First-principles data

NbS₂Br₂ in C2/m, for T = 300 K
functional: r²SCAN+rVV10
a-axis lattice thermal conductivity: 5.7 W/mK
κL,b: 7.8 W/mK
lattice part of the thermal conductivity along c: 1.5 W/mK